DFT results

| crystal | space group | theory | result |
|---|---|---|---|
| Al7P2As4Sb | R3m | DFT (PBEsol) | VRH shear modulus G 39.00 GPa; Hill Young's modulus EH 99.13 GPa; C11 131.3 GPa; C12 45.76 GPa; C13 38.32 GPa |
| VRuAgAu | Pmmm | PET-OMat-S (machine-learned potential) | VRH shear modulus G 65.70 GPa; Hill Young's modulus EH 173.2 GPa; Hill-averaged Poisson ratio 0.318; vL (polycrystal) 4.502 km/s; transverse sound velocity vt of the polycrystalline aggregate 2.324 km/s; Debye temperature from elastic constants 310.1 K |
| MgTiZn2 | Fm-3m | MACE-MPA-0 (machine-learned potential) | VRH shear modulus G 56.82 GPa; Hill Young's modulus EH 136.8 GPa; C11 119.9 GPa; C12 55.49 GPa; C44 83.11 GPa; Hill-averaged Poisson ratio 0.204 |
| In2Ga2AlAs5 | Imm2 | DFT (PBEsol) | VRH shear modulus G 34.66 GPa; Hill Young's modulus EH 88.00 GPa; Hill-averaged Poisson ratio 0.270; Vickers hardness predicted by an empirical model 5.234 GPa; vL (polycrystal) 4.609 km/s |
| In3Al3P5As | P3m1 | PET-OMAD-S (machine-learned potential) | VRH shear modulus G 33.04 GPa; Hill Young's modulus EH 85.81 GPa; C11 116.4 GPa; C12 53.01 GPa; C13 40.18 GPa; C33 140.3 GPa |
| Hg4S2SeTe | Cm | Stillinger-Weber (force field) | VRH shear modulus G 18.98 GPa; Hill Young's modulus EH 51.13 GPa; Hill-averaged Poisson ratio 0.347; vL (polycrystal) 3.178 km/s; transverse sound velocity vt of the polycrystalline aggregate 1.539 km/s; Debye temperature from elastic constants 170.0 K |
| Y2ScGaN | P4/mmm | PET-MAD-S 1.6 (machine-learned potential) | VRH shear modulus G 59.65 GPa; Hill Young's modulus EH 144.7 GPa; C11 160.0 GPa; C12 34.22 GPa; C13 49.85 GPa; C33 171.4 GPa |
| LaY4Ag | P4/mmm | SevenNet-0 (machine-learned potential) | VRH shear modulus G 6.97 GPa; Hill Young's modulus EH 19.83 GPa; C11 56.30 GPa; C12 39.97 GPa; C13 35.38 GPa; C33 51.23 GPa |
| InB3N4 | P-43m | PET-OMat-S (machine-learned potential) | VRH shear modulus G 120.7 GPa; Hill Young's modulus EH 312.6 GPa; highest phonon frequency at q = 0 for the cell used in the calculation 955.2 1/cm; ΔH_mix relative to BN (F-43m) and InN (F-43m) 726.4 meV per atom; Hill-averaged Poisson ratio 0.295; Vickers hardness predicted by an empirical model 18.22 GPa |
| magnesium metagermanate | R32 | rigid-ion Morse (force field) | VRH shear modulus G 96.62 GPa; Hill Young's modulus EH 249.2 GPa; C11 326.7 GPa; C12 139.2 GPa; C13 110.9 GPa; C33 401.6 GPa |
| Ca3Zn3BiP2H3 | R3 | PET-OMat-S (machine-learned potential) | VRH shear modulus G 30.04 GPa; Hill Young's modulus EH 74.58 GPa; C11 111.2 GPa; C12 42.76 GPa; C13 23.48 GPa; C33 59.25 GPa |
| RhGe2 | Fm-3m | PET-OMAD-S (machine-learned potential) | VRH shear modulus G 19.99 GPa; Hill Young's modulus EH 57.13 GPa; C11 166.0 GPa; C12 117.9 GPa; C44 17.67 GPa; Hill-averaged Poisson ratio 0.429 |
| ScAgTe2 | P-3m1 | DFT (PBEsol) | VRH shear modulus G 22.78 GPa; Hill Young's modulus EH 60.93 GPa; C11 90.15 GPa; C12 45.04 GPa; C13 49.24 GPa; C33 95.82 GPa |
| VOsSb | F-43m | DFT (PBEsol) | VRH shear modulus G 54.35 GPa; Hill Young's modulus EH 149.2 GPa; C11 273.0 GPa; C12 156.2 GPa; C44 51.82 GPa; Hill-averaged Poisson ratio 0.373 |
| Cs4Cu4TeSe3 | Cm | DFT (PBEsol) | VRH shear modulus G 5.80 GPa; Hill Young's modulus EH 15.42 GPa; highest phonon frequency at q = 0 for the cell used in the calculation 331.1 1/cm; ΔH_mix relative to CsCuSe (Cmcm) and CsCuTe (Cmcm) 4.016 meV per atom; Hill-averaged Poisson ratio 0.330; vL (polycrystal) 2.294 km/s |
| RbScSe2 | R-3m | PET-OMAD-S (machine-learned potential) | VRH shear modulus G 24.98 GPa; Hill Young's modulus EH 62.57 GPa; C11 75.31 GPa; C12 23.00 GPa; C13 25.22 GPa; C33 82.13 GPa |